Calculated properties

According to GGA-PBEsol, tetragonal In$_2$NBi (P4/nmm, #129) (remark: without LO-TO splitting) has a top zone-centre optical mode of 437 cm-1.
At the GGA-PBEsol level, tetragonal In$_4$AgCu (P4/mmm, #123) (remark: without LO-TO splitting) shows a top zone-centre optical mode of 166 cm-1.
According to SOGGA11, hexagonal CrP$_2$ (chromium diphosphide) (P6$_3$/mmc, #194) has a Hill shear modulus of 67.37 GPa, an E$_{Hill}$ of 173.8 GPa, a second-order elastic constant C$_{11}$ of 175.2 GPa, a second-order elastic constant C$_{12}$ of 96.75 GPa and a second-order elastic constant C$_{13}$ of 83.43 GPa.
At the r²SCAN level, rhombohedral Sn$_6$AuNi$_5$ (R-3, #148) shows a frequency of the lowest Γ-point optical mode (negative values denote imaginary frequencies) of 71.10 cm-1.
At the PBEsol+U level, hexagonal ZnCdO$_2$ (P6$_3$/mmc, #194) shows a theoretical energy gap of 0.18 eV.
According to optB88-vdW, cubic InSnAu$_2$ (Fm-3m, #225) has a DOS within ~0.2 eV of E$_F$ of 0.420 states/eV per atom and a ⟨v$_F$⟩ of 12.06 10⁵ m/s.
According to PET-MAD-S 1.6 (machine-learned potential), HfZrNi4B4 (Cmmm) (remark: without LO-TO splitting) has a top zone-centre optical mode of 545 cm-1.
At the HSE06+D3 level, CSe (Pnma) shows a V/N of 33.1 Å³/atom.